DFT results

* low-density amorphous InGaZnO$_{4}$ (5.53 g/cm³), O atom (bonded to 2 In and 1 Ga; 3.99 Å from the defect) at an O vacancy holding two H (charge 0; as two H on metals; the missing O was bonded to 1 Ga and 2 Zn; nearest metals Zn at 1.7 Å, Ga at 2.2 Å, Zn at 2.6 Å, Zn at 3.3 Å and Ga at 3.7 Å): DFT (r2SCAN) (remark: not checked against measurements; a learned potential made the glass; includes a lasting rearrangement of the glass; with the core hole its sign may differ) initial-state ΔBE(O 1s) vs. the O mean in the defect-free film -0.19 eV, O 1s binding energy shift in the initial-state approximation, relative to the same atom without the defect -0.14 eV